Simulation summary

- polar orthorhombic (Pca21) ZrO2 with La on 6.25% of the cation sites, Ti on 3.12% of the cation sites and compensating vacancies on 1.56% of the O sites, stress-free, one quasi-random Zr29La2TiO63 cell, uniform polarization reversal through the tetragonal structure: DFT (r2SCAN) (remark: not checked against measurements) switching barrier 20.7 meV per formula unit, energy of the reversed state relative to the start, with the dopants left in place 3.3 meV per formula unit, spontaneous polarization (half the charge switched along c) 44.4 μC/cm²
- addition of H₂O to [Si(C₂H₄NO₂)(OH)₄]⁻ with loss of H⁺ to form [Si(C₂H₄NO₂)(OH)₅]²⁻ in aqueous media, ligand, in any protonation state: glycinate: PBE0-D3(BJ)/SMD//B3LYP-D4 with no outer waters and a literature proton hydration energy (remark: the same calculation in ωB97M-V/SMD missed its lab check; the method's mean absolute error on like measurements is 4.1 log units) pKa at 25 °C 26.0
- Ta(HF)(NH)F₄* → Ta(NH)F₄* + HF* on the N-terminated ε-TaN(10-11) surface: optB88-vdW//rev-vdW-DF2 (remark: the same calculation in rev-vdW-DF2 missed its lab check; a bond is so stretched that an adsorbate may be little more than its pieces; freeing the products takes more than this barrier; no saddle was found on the path; a reactant or product has no intact minimum) energy of the proposed path's top above the adsorbed reactant 0.05 eV
- atomic I adsorbate on the Si-terminated IrSi(011) slab (axis setting b < a < c): detailed balance with unit sticking on RPBE//rev-vdW-DF2 (remark: the same calculation in rev-vdW-DF2 missed its lab check on binding energies) log10 of the desorption rate constant in s⁻¹ (200 °C) -8.4, log10 of the desorption rate constant in s⁻¹ (300 °C) -4.5, log10 of the desorption rate constant in s⁻¹ (400 °C) -1.8
- InGaZnO₄ (indium gallium zinc oxide) (No. 10), gallium–oxygen divacancy, no cation disorder, lowest-energy defect geometry at each charge: DD-r2SCAN (remark: the supercell may bias an open shell's anisotropy; not checked against measurements) lowest principal value of the elastic dipole (positive if it expands the crystal) (charge 0) 1.9 eV, middle principal value of the elastic dipole (positive if it expands the crystal) (charge 0) 6.4 eV, highest principal value of the elastic dipole (positive if it expands the crystal) (charge 0) 7.6 eV
- amorphous Al2O3 on amorphous InGa3Zn2O8, In atom (bonded to 5 O at 2.01 to 2.35 Å; 6.2 Å into the amorphous InGa3Zn2O8 from the interface) in a stack: PBEsol ΔSCF on HSE06 geometries (remark: atoms' shifts narrowly missed their lab check; one small model of the interface) core-level In 3d binding-energy shift (relative to the mean line inside the amorphous InGa3Zn2O8) -0.07 eV, initial-state part of the In 3d shift (relative to the mean line inside the amorphous InGa3Zn2O8) -0.04 eV, final-state (screening) part of the In 3d shift (relative to the mean line inside the amorphous InGa3Zn2O8) -0.03 eV
- amorphous InGaZnO_x (In/Ga/Zn molar ratio 2/1/1), Ga atom (bonded to 5 O; 3.81 Å from the defect) at an O vacancy holding one H (charge -1; as H on metal; the missing O was bonded to 1 In, 1 Ga and 1 Zn; nearest metals In at 2.2 Å, In at 2.6 Å, Ga at 3.3 Å, Zn at 3.6 Å and Ga at 3.8 Å): DFT (r2SCAN) (remark: such values missed their lab check; a learned potential made the glass; it may ionize in a larger cell; metals trap two of the electrons, and in HSE06 such forms are almost never as stable as charge +1; includes a lasting rearrangement of the glass) quadrupole coupling C_Q of ⁷¹Ga 12.4 MHz, field-gradient asymmetry η 0.47
- Al adatom on freestanding perfect graphene, biaxially stretched by 2%: rev-vdW-DF2 on r2SCAN+rVV10 geometries (remark: the same calculation in r2SCAN+rVV10 missed its lab check; may not be converged) binding energy (at its deepest site, against the free atom, positive if bound) 1.30 eV, energy relative to the free atom (at the transition state for passing through) 7.11 eV
- aqueous [Co(C2H8N2)(H2O)4]³⁺, octahedral, singlet, ligand bound by 2 amine N; ligand, in any protonation state: ethylenediamine: B3LYP-D4/C-PCM with no outer waters bond length from Co to the ligand's amine N 1.927 Å, shortest bond length from Co to water 1.930 Å, longest bond length from Co to water 1.966 Å
- Ta₂N (tantalum nitride) (No. 164), randomly distributed Si_Ta substitutional defects, defect-to-lattice-site ratio 3.0:100, corresponding to 5% of the tantalum positions: LDA on PBEsol geometries (remark: many defects may have changed form on relaxing) density of states at the Fermi level 0.38 states/(eV atom)
- amorphous Si₃N₄ film surface with NH₂ and NH site densities of 4.3 and 4.3 nm⁻², respectively, reaction N-H* + SiH2(NEt2)2 → N-SiH(NEt2)2* + H2 (SiH2(NEt2)2 = bis(diethylamino)silane), surface cell area 2.33 nm²: r2SCAN+rVV10 (remark: one patch of a glass that a learned potential made; the slab has a lower form) Bader charge of the reacting N atom at the transition state -2.20 e, Bader charge of the reacting Si atom at the transition state 3.10 e
- B3 AlP, substitutional arsenic on the aluminum site, charge state +2, free-carrier scattering neglected, defect concentration 1 × 10²⁰ cm⁻³, T = 300 K, RTA: HSE06 (partly with r2SCAN force constants) + T-matrix and Boltzmann transport (remark: the same calculation in r2SCAN missed its lab check on dopants that give free carriers; the defect's scattering is probably a little low) phonon frequency (below which 50% of the heat is carried) 2.4 THz, phonon mean free path (below which 50% of the heat is carried) 250 nm
- wurtzite Zn0.67Mg0.33O with Li on 4.17% of the cation sites and compensating vacancies on 2.08% of the O sites, stress-free, one quasi-random Zn30Mg16Li2O47 cell: r2SCAN+rVV10 (remark: not checked against measurements) lattice constant a 3.246 Å, lattice constant c 5.147 Å
- γ-Nb₄N₃: RPBE//rev-vdW-DF2 (remark: not checked against measurements) harmonic free energy of formation at 200 °C (from solid Nb and N2 gas at 1 bar) -0.639 eV/atom, harmonic free energy of formation at 300 °C (from solid Nb and N2 gas at 1 bar) -0.598 eV/atom, harmonic free energy of formation at 400 °C (from solid Nb and N2 gas at 1 bar) -0.557 eV/atom
- Si, carbon at an interstitial site adjacent to nitrogen at an interstitial site, charge 0, spin 1/2, about Cs symmetry, nucleus: Si with 1 C at 1.79 Å and 3 Si at 2.33 to 2.39 Å, 1.79 Å from the atom with the most spin: PBEsol on HSE06 geometries net spin on the atom (in its Voronoi cell) 0.026 electrons
- 6-cation-layer rutile (P42/mnm) TiO₂(101) slab in vacuum, +2% equibiaxial strain, adsorbate-free: one-shot HSE06 on r2SCAN+rVV10 orbitals and geometries (remark: not checked against measurements; one-shot gaps come out too wide in this compound; the k-mesh can miss a band edge) electron affinity (mean of both faces) 3.56 eV, theoretical band gap (counting any surface states) 4.02 eV